Calculated properties

PBEsol gives NbV₂C₂ (R-3m) a volume per atom of 10.9 Å3/atom. r2SCAN gives NbCu (P4/mmm) a volume per atom of 14.8 Å3/atom. PET-OMat-S (machine-learned potential) gives RbMg₄P₂As (P4/mmm) a volume per atom of 25.4 Å3/atom. PBEsol gives Mg₂ZrCu₄Ge (P4/mmm) a volume per atom of 15.1 Å3/atom.